formula, system, method, remark, result
"bare Si0.5Ge0.5(100), with buckled dimers (p(2×2)) versus amorphous SiO2 with 4.1 OH per nm²", "initial uptake of SiH4 with no inhibitor, at 10 Pa precursor", transition-state theory on HSE06-D3(BJ)//r2SCAN+rVV10 (no better than guessing on published processes), "r2SCAN+rVV10 missed its lab check on sticking probabilities; first steps on ideal surfaces, not a film's selectivity; one patch of a glass that a learned potential made; the slab has a lower form; this approach missed its lab check on selectivity", log10 of the uptake rate on bare SiGe over that on SiO2 (400 °C) 9.6; log10 of the uptake rate on bare SiGe over that on SiO2 (500 °C) 8.0
a-InGaZnO (In:Ga:Zn = 1:3:2), "Ga atom (bonded to 4 O at 1.80 to 1.86 Å), quenched sample no. 5, free of defects", HSE06 on r2SCAN geometries, such values missed their lab check; a learned potential made the glass, nuclear quadrupole coupling constant C_Q of ⁷¹Ga -14.1 MHz
Cl on O's site in amorphous InGaZnO4, "at an O site originally bonded to Zn at 1.91 Å, In at 2.16 Å, In at 2.16 Å, In at 2.29 Å", HSE06 (relaxed in HSE06), a learned potential made the glass; not checked against measurements; one site in one model, E_CBM - E(-/+) -0.85 eV
gaseous Si(allyl)(OMe)3, name: (allyl)trimethoxysilane, ωB97M-V//ωB97X-D3(BJ), -, cation relaxation energy (E_rearranged − E_neutral geometry) -0.80 eV